First-principles data

[rev-vdW-DF2//r2SCAN+rVV10] bare Si(100), with buckled dimers (p(2×2)), etch step (*Si)2(*SiI)SiI → the surface without it + SiI2(g) (SiI2 leaving, with its neighbour's I; once the site has reacted with 1 I2), 1.18 nm² cell (remark: r2SCAN+rVV10 missed its lab check on barriers; for the first to leave a perfect terrace; it's only for a move to another site; the saddle may be that of another motion): reverse barrier (from an intermediate) = 0.56 eV
[HSE06-D3(BJ)//r2SCAN+rVV10] hydrogen-passivated germanium (110) surface outside the reaction site, reaction GeH3* + H* → GeH2* + H2(g) (elimination from an adsorbed fragment; the group's H leaves with the other site's H) at two bonded surface atoms (Ge-GeH3 and Ge-H), 1.36 nm² cell (remark: not checked against measurements; other bonds change too): reverse barrier (from the adsorbed products) = 0.39 eV